Calculated properties

RhSrTeO6 (P312) was studied in DFT (r2SCAN), where its on-site magnetic moment m_Rh equals 0.51 μ_B.
Eu2SF2 (P-3m1) was studied in DFT (r2SCAN), where its on-site magnetic moment m_Eu equals 6.72 μ_B and its on-site magnetic moment m_S equals -0.06 μ_B.
Cu6KCl12 (R-3) was studied in r²SCAN+U+rVV10, where its on-site magnetic moment m_Cu equals 0.50 μ_B.
Within DFT (r2SCAN), PtNi4Co (Imma) is found to have an on-site magnetic moment m_Co of 2.06 μ_B and an on-site magnetic moment m_Pt of 0.30 μ_B.
Within DFT (r2SCAN), Os2LiK3O9 (P6_3/mmc) is found to have an on-site magnetic moment m_Os of 0.39 μ_B.
Within DFT (r2SCAN), α-potassium tetrafluoroargentate(II) is found to have an on-site magnetic moment m_Ag of 0.57 μ_B.
Sr2Cu3O4Br2 (I4/mmm) was studied in DFT (r2SCAN), where its on-site magnetic moment m_O equals 0.09 μ_B.
MnNiCuTe3 (P2_1/m) was studied in r²SCAN+rVV10, where its on-site magnetic moment m_Ni equals -0.67 μ_B and its on-site magnetic moment m_Mn equals 3.83 μ_B.